Calculated properties

[r2SCAN] Ga3 In1 Pd12 (space group P4/mmm): occupation n_4d per Pd atom = 9.3, barycentre of the filled part of the Pd 4d band referenced to the Fermi energy = -2.65 eV, occupation n_5s per In atom = 1.1, barycentre of the filled part of the In 5s band referenced to the Fermi energy = -6.05 eV, occupation n_5p per In atom = 1.9, barycentre of the filled part of the In 5p band referenced to the Fermi energy = -3.64 eV